Compound & Space group & System & Method & Remark & Result \\
\hline
AuAlCl4 & No. 166 & - & LDA & - & density of states within about 0.2 eV of the Fermi level 0.647 states/eV per atom \\
V6GaSn & No. 200 & magnetic moments reversed on every other (111) plane & PBE & - & density of states within about 0.2 eV of the Fermi level 1.657 states/eV per atom; largest spin moment on one atom 0.000 μB \\
IrNiCu2 & No. 99 & - & PBEsol & - & density of states within about 0.2 eV of the Fermi level 1.045 states/eV per atom; mean Fermi velocity 2.785 10⁵ m/s; Drude plasma energy (mean over directions) 5.099 eV; Drude plasma energy (in the basal plane) 5.579 eV; Drude plasma energy (along c) 3.967 eV; resistivity times mean free path, ρλ (mean over directions) 7.512 10⁻¹⁶ Ω m² \\
TiNbNi4Al2 & P4/mmm & - & PBEsol & - & density of states within about 0.2 eV of the Fermi level 0.859 states/eV per atom \\
NbMoO5 & No. 38 & -1.5% [001] uniaxial strain, lateral dimensions fixed & PBEsol & - & density of states within about 0.2 eV of the Fermi level 0.301 states/eV per atom; spin polarisation near the Fermi level 28.79 %; largest spin moment on one atom 0.445 μB; energy relative to the unstrained cell 2.960 meV/atom; uniaxial stress, positive in tension -4.007 GPa \\
Ag6InSn & No. 123 & +2% equibiaxial strain in (100) & LDA (VWN) & doubtful & density of states within about 0.2 eV of the Fermi level 0.270 states/eV per atom \\
LuNi5 & P6/mmm & +2.25% shear strain between [0001] and [11-20] & RPBE & - & density of states within about 0.2 eV of the Fermi level 0.995 states/eV per atom; spin polarisation near the Fermi level -40.09 %; largest spin moment on one atom 0.390 μB \\
Ag3Cu3Sn2 & No. 6 & - & PBE & - & density of states within about 0.2 eV of the Fermi level 0.252 states/eV per atom \\
PtCo3Si4 & Amm2 & +2.25% shear strain between [100] and [001] & PBEsol & - & density of states within about 0.2 eV of the Fermi level 0.588 states/eV per atom; spin polarisation near the Fermi level -29.45 %; largest spin moment on one atom 0.443 μB; energy relative to the unstrained cell 2.256 meV/atom; shear stress 2.734 GPa \\
NbW2CN2 & No. 5 & under +0.75% shear between [100] and [010] & LDA & - & density of states within about 0.2 eV of the Fermi level 0.296 states/eV per atom \\
TaNbRu2Co2 & No. 44 & - & PBEsol & - & density of states within about 0.2 eV of the Fermi level 1.346 states/eV per atom \\
SrAgMnAs2 & No. 119 & same cell size and shape as SrCuMnAs2 & optB88-vdW & - & density of states within about 0.2 eV of the Fermi level 0.292 states/eV per atom; spin polarisation near the Fermi level 50.20 %; largest spin moment on one atom 3.619 μB \\